HfTaSe2Te2, 2D sheet, on the lattice of HfVSe2Te2 / DFT (PBE) (remark: doubtful) / work function 4.67 eV
HfZrSn2Se8, sheet, -2.4% uniaxial strain along a shortest lattice vector / hybrid DFT (HSE06) (remark: doubtful: the step to a band edge, which was taken from another method's bands, may not hold here) / work function 6.10 eV
GeBi2Se2Te2, 2D sheet, +1% uniaxial strain in its plane, at right angles to a shortest lattice vector / PW91 (remark: doubtful) / work function 4.57 eV
ZrSiCSn, 2D sheet, on the lattice of PbSiCSn / DFT (PBE) (remark: doubtful) / work function 4.44 eV
Ti2MoReSeS7, 2D sheet / DFT (PBEsol) (remark: doubtful) / work function 5.78 eV
MoReSe4, 2D sheet / DFT (PBE) / work function 4.32 eV
TaSe2, sheet, -1% biaxial strain in its plane / DFT (PBE) / work function 5.52 eV
FeCl2, sheet, on the lattice of FeBr2 / DFT (PBEsol) / work function 5.51 eV
SnMoSe4, 2D sheet, +2.4% uniaxial strain in its plane, at right angles to a shortest lattice vector, other dimensions held / DFT (PBE) / work function 5.33 eV
NbS2, sheet / DFT (PBE) / work function 6.07 eV
tantalum(IV) sulfide, 2D sheet / DFT (PBEsol) / work function 5.09 eV
vanadium(III) oxide chloride, 2D sheet, -1.2% biaxial strain in its plane / DFT (PBEsol) / work function 5.12 eV